First-principles data

r2SCAN+rVV10 gives Cu2P8Se3Br2 (Pbcm, orthorhombic) a number of electrons in occupied 3d states per Cu atom of 9.7, an occupied Cu 3d band centre relative to the VBM of -1.79 eV, a number of electrons in occupied 3p states per P atom of 3.3, a number of electrons in occupied 4p states per Se atom of 4.2, a number of electrons in occupied 4p states per Br atom of 5.6 and an occupied Br 4p band centre relative to the VBM of -2.35 eV.
r2SCAN meta-GGA predicts that NiY4Sb (P2_1/m, monoclinic) has a number of electrons in occupied 5p states per Sb atom of 3.9 and an occupied Sb 5p band center relative to the Fermi level of -3.01 eV.
r2SCAN meta-GGA gives Ir3RhBa2Sb4 (P-4m2, tetragonal) a number of electrons in occupied 5s states per Sb atom of 1.6, an occupied Sb 5s band center relative to the Fermi level of -10.01 eV, a number of electrons in occupied 5p states per Sb atom of 3.5 and an occupied Sb 5p band center relative to the Fermi level of -3.80 eV.
r2SCAN meta-GGA gives In3Ga8Sn3 (Immm) a number of electrons in occupied 5s states per In atom of 1.4, an occupied In 5s band center relative to the Fermi level of -4.08 eV, a number of electrons in occupied 5p states per In atom of 1.4, an occupied In 5p band center relative to the Fermi level of -3.99 eV, a number of electrons in occupied 4s states per Ga atom of 1.2 and an occupied Ga 4s band center relative to the Fermi level of -5.87 eV.
r2SCAN meta-GGA gives Al4GaAgS8 (P-42m, tetragonal) a number of electrons in occupied 3p states per S atom of 4.7 and an occupied S 3p band centre relative to the VBM of -3.27 eV.
r2SCAN meta-GGA gives Ru3ThB2 (P6/mmm, hexagonal) a number of electrons in occupied 6d states per Th atom of 2.5, an occupied Th 6d band center relative to the Fermi level of -2.87 eV, a number of electrons in occupied 5f states per Th atom of 0.7, an occupied Th 5f band center relative to the Fermi level of -1.66 eV, a number of electrons in occupied 4d states per Ru atom of 7.2 and an occupied Ru 4d band center relative to the Fermi level of -2.57 eV.
r2SCAN meta-GGA predicts that Li2CdPb (F-43m) has a number of electrons in occupied 4d states per Cd atom of 10, an occupied Cd 4d band center relative to the Fermi level of -9.85 eV, a number of electrons in occupied 6s states per Pb atom of 1.7, an occupied Pb 6s band center relative to the Fermi level of -9.40 eV, a number of electrons in occupied 6p states per Pb atom of 4.1 and an occupied Pb 6p band center relative to the Fermi level of -2.86 eV.
r2SCAN+rVV10 predicts that PuNaBr4 (C2/m, monoclinic) has a number of electrons in occupied 6d states per Pu atom of 1.8, a number of electrons in occupied 5f states per Pu atom of 5.3, an occupied Pu 5f band centre relative to the VBM of -0.51 eV, a number of electrons in occupied 4p states per Br atom of 5.4 and an occupied Br 4p band centre relative to the VBM of -2.65 eV.
r2SCAN meta-GGA predicts that ZrTi2InN (P4/mmm) has a number of electrons in occupied 5p states per In atom of 2.6, an occupied In 5p band center relative to the Fermi level of -2.58 eV, a number of electrons in occupied 2p states per N atom of 4.1 and an occupied N 2p band center relative to the Fermi level of -5.26 eV.
r2SCAN+U gives Ca2MnTaO6 (P21/c) a number of electrons in occupied 3d states per Mn atom of 4.9, an occupied Mn 3d band centre relative to the VBM of -4.23 eV, a number of electrons in occupied 5d states per Ta atom of 2.4, an occupied Ta 5d band centre relative to the VBM of -5.07 eV, a number of electrons in occupied 2p states per O atom of 5.1 and an occupied O 2p band centre relative to the VBM of -3.62 eV.
r2SCAN meta-GGA predicts that SrY2GeN4 (Cmcm) has a number of electrons in occupied 2p states per N atom of 4.3 and an occupied N 2p band centre relative to the VBM of -1.88 eV.
r2SCAN meta-GGA gives InSeO4F (C2/m, monoclinic) a number of electrons in occupied 5s states per In atom of 0.5, an occupied In 5s band centre relative to the VBM of -5.69 eV, a number of electrons in occupied 5p states per In atom of 0.7, an occupied In 5p band centre relative to the VBM of -3.99 eV, a number of electrons in occupied 4p states per Se atom of 1.4 and an occupied Se 4p band centre relative to the VBM of -5.18 eV.
r2SCAN+rVV10 gives C5H4CuO4 (P4_12_12, tetragonal) a number of electrons in occupied 2p states per O atom of 4.7 and an occupied O 2p band centre relative to the VBM of -4.13 eV.
r2SCAN meta-GGA gives GaZnCo2 (P4/mmm, tetragonal) a number of electrons in occupied 4p states per Ga atom of 2.6 and an occupied Ga 4p band center relative to the Fermi level of -4.27 eV.
r2SCAN+rVV10 gives Sn6GeF16 (C2/c) a number of electrons in occupied 5s states per Sn atom of 1.7, an occupied Sn 5s band centre relative to the VBM of -3.04 eV, a number of electrons in occupied 5p states per Sn atom of 0.8, an occupied Sn 5p band centre relative to the VBM of -3.48 eV, a number of electrons in occupied 4s states per Ge atom of 0.5 and an occupied Ge 4s band centre relative to the VBM of -9.16 eV.
r2SCAN meta-GGA predicts that ZnPdBaGe2 (I-4m2, tetragonal) has a number of electrons in occupied 4s states per Ge atom of 1.6, an occupied Ge 4s band center relative to the Fermi level of -8.41 eV, a number of electrons in occupied 4p states per Ge atom of 3.4 and an occupied Ge 4p band center relative to the Fermi level of -2.60 eV.
r2SCAN meta-GGA gives Ag2GaAl3 (P21/m) a number of electrons in occupied 3p states per Al atom of 2.2 and an occupied Al 3p band center relative to the Fermi level of -3.93 eV.
r2SCAN+U gives K3WCl2F6 (P-3m1) a number of electrons in occupied 2p states per F atom of 5.5 and an occupied F 2p band centre relative to the VBM of -5.03 eV.
r2SCAN meta-GGA gives Fe4YbGe2 (P4_2/mnm, tetragonal) a number of electrons in occupied 4s states per Ge atom of 1.4, an occupied Ge 4s band center relative to the Fermi level of -9.36 eV, a number of electrons in occupied 4p states per Ge atom of 3.2 and an occupied Ge 4p band center relative to the Fermi level of -3.48 eV.
r2SCAN meta-GGA predicts that molybdenum hemicarbide (P-3m1, trigonal) has a number of electrons in occupied 4d states per Mo atom of 5.1, an occupied Mo 4d band center relative to the Fermi level of -3.57 eV, a number of electrons in occupied 2p states per C atom of 3.1 and an occupied C 2p band center relative to the Fermi level of -5.90 eV.
r2SCAN meta-GGA gives VSiAs (P4/nmm, tetragonal) a number of electrons in occupied 3d states per V atom of 4.1, an occupied V 3d band center relative to the Fermi level of -2.20 eV, a number of electrons in occupied 3p states per Si atom of 2.8, an occupied Si 3p band center relative to the Fermi level of -4.88 eV, a number of electrons in occupied 4s states per As atom of 1.7 and an occupied As 4s band center relative to the Fermi level of -11.40 eV.
r2SCAN meta-GGA gives CoPt5Sb (P4/mmm) a number of electrons in occupied 5p states per Sb atom of 3.2 and an occupied Sb 5p band center relative to the Fermi level of -4.70 eV.
r2SCAN meta-GGA predicts that Pt4RhHf (C2/m, monoclinic) has a number of electrons in occupied 5d states per Hf atom of 2.9, an occupied Hf 5d band center relative to the Fermi level of -3.63 eV, a number of electrons in occupied 4d states per Rh atom of 8.3, an occupied Rh 4d band center relative to the Fermi level of -2.66 eV, a number of electrons in occupied 5d states per Pt atom of 8.9 and an occupied Pt 5d band center relative to the Fermi level of -3.51 eV.
r2SCAN+rVV10 predicts that TlRbFr2Cl6 (Fm-3m, cubic) has a number of electrons in occupied 4p states per Rb atom of 6.0, an occupied Rb 4p band centre relative to the VBM of -8.15 eV, a number of electrons in occupied 6s states per Tl atom of 1.0, an occupied Tl 6s band centre relative to the VBM of -5.51 eV, a number of electrons in occupied 6p states per Tl atom of 1.4 and a number of electrons in occupied 3p states per Cl atom of 5.6.